- LaCu2F6 in C2/m: r²SCAN F_vib including zero-point energy at 50 K 38 meV atom⁻¹, F_vib including zero-point energy at 100 K 34 meV atom⁻¹, F_vib including zero-point energy at 200 K 17 meV atom⁻¹, F_vib including zero-point energy at 298 K -10 meV atom⁻¹, F_vib including zero-point energy at 600 K -135 meV atom⁻¹, F_vib including zero-point energy at 1000 K -360 meV atom⁻¹
- TeO2 in Fdd2, n-type conduction: r²SCAN with spin–orbit coupling 300 K Seebeck coefficient when doped to 1e+18 carriers per cubic centimeter -450 uV/K, 300 K Seebeck coefficient when doped to 1e+19 carriers per cubic centimeter -257 uV/K, 300 K Seebeck coefficient when doped to 1e+20 carriers per cubic centimeter -99 uV/K, 300 K Seebeck coefficient when doped to 1e+21 carriers per cubic centimeter -56 uV/K
- BeSnAsP in Cc: r²SCAN averaged LO-phonon energy ELO 36 meV
- LiZn(SO4)F in Pnma: r²SCAN root-mean-square displacement of lithium atoms along a at 298 K 0.157 angstrom, square root of the b-axis mean-square displacement of Li at 298 K 0.134 angstrom, root mean square atomic displacement (Li, ∥ c, 298 K) 0.123 angstrom, root-mean-square displacement of zinc atoms along a at 298 K 0.094 angstrom, square root of the b-axis mean-square displacement of Zn at 298 K 0.080 angstrom, root mean square atomic displacement (Zn, ∥ c, 298 K) 0.120 angstrom
- Ca8N4Se in F-43m, at 300 K: r²SCAN cutoff frequency for 50% of the phonon heat transport in 100 nm grains 47 cm⁻¹, cutoff frequency for 90% of the phonon heat transport in 100 nm grains 173 cm⁻¹
- PdV2O6 in C2/c: r²SCAN mean phonon frequency ⟨ω⟩ for Pd atoms 187 cm⁻¹, mean phonon frequency ⟨ω⟩ for V atoms 401 cm⁻¹, mean phonon frequency ⟨ω⟩ for O atoms 432 cm⁻¹
- Fe3Al2Si3 in P-1: r²SCAN VBM shift per unit temperature at 300 K excluding lattice expansion 0.08 meV/K, zero-point renormalization of the valence band maximum at fixed lattice parameters 26 meV, fixed-lattice ΔE_VBM(300 K) 39 meV
- MnGa2F6 in C2/c: r²SCAN+U mean phonon frequency ⟨ω⟩ for Mn atoms 205 cm⁻¹, mean phonon frequency ⟨ω⟩ for Ga atoms 220 cm⁻¹, mean phonon frequency ⟨ω⟩ for F atoms 280 cm⁻¹